Computed values

Compound; Symmetry; System; Functional; Remark; Result
vanadium antimonide (V5Sb4); I4/m, no. 87; (110)-oriented surface, d_slab = 13.8 Å; GGA-PBEsol; -; D(E) averaged from about 0.2 eV below to about 0.2 eV above E_F 0.740 states/eV per atom
TaSn2; I4/mcm; -; MS-PBEl; -; D(E) averaged from about 0.2 eV below to about 0.2 eV above E_F 0.571 states/eV per atom
zirconium titanium niobium nitride (ZrTiNb2N4); P3m1, no. 156; (11-20)-oriented surface, d_slab = 4.5 Å; r²SCAN; -; D(E) averaged from about 0.2 eV below to about 0.2 eV above E_F 0.567 states/eV per atom
LaNiCu2; P-1; (001) surface, 18.0 Å film; r²SCAN; -; D(E) averaged from about 0.2 eV below to about 0.2 eV above E_F 0.567 states/eV per atom
scandium titanium antimonide (Sc4TiSb5); -; (001)-cut slab, ≈14-Å-thick layer, film plane {100} in the underlying cubic frame, outermost Sc exchanged for La; LDA; -; D(E) averaged from about 0.2 eV below to about 0.2 eV above E_F 0.459 states/eV per atom
HfZr2Zn3; P4/mmm; (110) surface, 9.3 Å film; r2SCAN+SOC; -; D(E) averaged from about 0.2 eV below to about 0.2 eV above E_F 0.775 states/eV per atom
Pt2Ag; P21/m; (100) surface, 8.1 Å film; r2SCAN+SOC; -; D(E) averaged from about 0.2 eV below to about 0.2 eV above E_F 0.986 states/eV per atom
intermetallic SrAu2AgAl2; -; (11-20)-cut slab, approximately 9 Å thick; r²SCAN; -; D(E) averaged from about 0.2 eV below to about 0.2 eV above E_F 0.462 states/eV per atom
(110) Ti8N3O2 surface; C2/m, no. 12; d_slab = 15.1 Å; GGA-PBEsol; -; D(E) averaged from about 0.2 eV below to about 0.2 eV above E_F 0.752 states/eV per atom
VFeGa; I4mm; (110) surface, 18.1 Å film; GGA-PBEsol; -; D(E) averaged from about 0.2 eV below to about 0.2 eV above E_F 0.784 states/eV per atom
MoRu2Ni; Imm2; (100) surface, 6.8 Å film; HSE06; -; D(E) averaged from about 0.2 eV below to about 0.2 eV above E_F 0.862 states/eV per atom
(110) intermetallic TiMnFeAl surface; F-43m, no. 216; d_slab = 4.1 Å; GGA-PBEsol; doubtful; "D(E) averaged from about 0.2 eV below to about 0.2 eV above E_F 0.776 states/eV per atom; spin polarization near E_F -33.24 %; maximum local spin moment 2.402 μ_B"
(11-20) ZrTaCSn surface; P-3m1, no. 164; d_slab = 8.2 Å; r²SCAN; -; D(E) averaged from about 0.2 eV below to about 0.2 eV above E_F 0.449 states/eV per atom
TaNi2P2; P-3m1; -; optB86b-vdW; -; D(E) averaged from about 0.2 eV below to about 0.2 eV above E_F 0.550 states/eV per atom
barium manganese cobalt phosphide (BaMnCoP2); I-4m2, no. 119; (100)-oriented surface, d_slab = 5.7 Å; r²SCAN; doubtful; "D(E) averaged from about 0.2 eV below to about 0.2 eV above E_F 0.362 states/eV per atom; spin polarization near E_F 7.64 %; maximum local spin moment 3.563 μ_B"
(101) intermetallic Mg2Y3Sc surface; P4/mmm, no. 123; d_slab = 13.9 Å; HSE06; -; D(E) averaged from about 0.2 eV below to about 0.2 eV above E_F 1.022 states/eV per atom
chromium iron antimonide (CrFe3Sb4); P-3m1, no. 164; -; PBEsol+SOC; -; "D(E) averaged from about 0.2 eV below to about 0.2 eV above E_F 0.842 states/eV per atom; maximum local spin moment 2.554 μ_B; maximum magnitude of the site-projected orbital moment 0.047 μ_B"
(10-10) intermetallic La2RuCo3 surface; P6_3/mmc, no. 194; d_slab = 13.3 Å; GGA-PBEsol; -; "D(E) averaged from about 0.2 eV below to about 0.2 eV above E_F 1.186 states/eV per atom; spin polarization near E_F -14.24 %; maximum local spin moment 1.219 μ_B"
Ti2Rh; I4/mmm; (110) surface, 10.7 Å film; OFR2; -; D(E) averaged from about 0.2 eV below to about 0.2 eV above E_F 1.003 states/eV per atom
(100) intermetallic FePtNi2 surface; I4/mmm, no. 139; d_slab = 7.3 Å; BEEF-vdW; -; "D(E) averaged from about 0.2 eV below to about 0.2 eV above E_F 1.051 states/eV per atom; spin polarization near E_F -67.31 %; maximum local spin moment 3.083 μ_B"
intermetallic Pd2Au6Al; -; (100)-cut slab, with a thickness of about 14 Å, orientation given in the ordered crystal's own axes; vdW-DF3-opt2; -; D(E) averaged from about 0.2 eV below to about 0.2 eV above E_F 0.331 states/eV per atom
(11-20) Au2GeSb surface; R-3m, no. 166; d_slab = 5.9 Å; HISS; -; D(E) averaged from about 0.2 eV below to about 0.2 eV above E_F 0.461 states/eV per atom
intermetallic HfAuAg; -; (110)-cut slab, ca. 8 Å thick, outermost silver exchanged for mercury; r²SCAN; -; D(E) averaged from about 0.2 eV below to about 0.2 eV above E_F 0.636 states/eV per atom
(110) intermetallic Ni5Cu surface; P4/mmm, no. 123; d_slab = 3.5 Å; r²SCAN; -; "D(E) averaged from about 0.2 eV below to about 0.2 eV above E_F 1.181 states/eV per atom; maximum local spin moment 0.855 μ_B"
intermetallic La3Pt2NiSn3; -; (10-10)-cut slab, with a thickness of about 13 Å, orientation given in the ordered crystal's own axes; r²SCAN; -; D(E) averaged from about 0.2 eV below to about 0.2 eV above E_F 0.471 states/eV per atom
Y2PdGa; P4/mmm; (110) surface, 4.9 Å film; r2SCAN+SOC; doubtful; D(E) averaged from about 0.2 eV below to about 0.2 eV above E_F 1.120 states/eV per atom
(110) intermetallic ScAuZnIn surface; F-43m, no. 216; d_slab = 11.7 Å; HSE06; -; D(E) averaged from about 0.2 eV below to about 0.2 eV above E_F 0.316 states/eV per atom
Ti4Ir3; -; (10-10) film, about 13 Å thick, with Zr for the outermost Ti; r²SCAN; -; D(E) averaged from about 0.2 eV below to about 0.2 eV above E_F 0.735 states/eV per atom
TaWAu; P4/nmm; (100) surface, 4.9 Å film; SCAN+rVV10; -; D(E) averaged from about 0.2 eV below to about 0.2 eV above E_F 0.576 states/eV per atom
(001) intermetallic Au2Ag3 surface; C2/m, no. 12; d_slab = 4.5 Å; r2SCAN+SOC; -; D(E) averaged from about 0.2 eV below to about 0.2 eV above E_F 0.223 states/eV per atom
Ru3Ir; Pmmn; (100) surface, 8.5 Å film; LDA; -; D(E) averaged from about 0.2 eV below to about 0.2 eV above E_F 1.139 states/eV per atom
(101) intermetallic Ta3WRu2 surface; P4/mmm, no. 123; d_slab = 12.0 Å; WC; -; D(E) averaged from about 0.2 eV below to about 0.2 eV above E_F 0.826 states/eV per atom